DFT results

compound & space group & case & functional & remark & surface energy σ [J/m^2] \\
\hline
MgSnAs2(11-20) surface & R3m & 6.5 Å thick film & DFT-PBE & - & 0.51 \\
CoAg(11-20) surface & R-3m & 5.4 Å thick film & DFT-PBE & - & 1.10 \\
Ru2CuAl6(100) surface & C2/m & 4.2 Å thick film & WC & doubtful: it includes the strain energy of another functional's geometry & 1.73 \\
C11b Cr2Al(100) surface & - & 8.9 Å thick film & PET-OMat-S (machine-learned potential) & - & 2.63 \\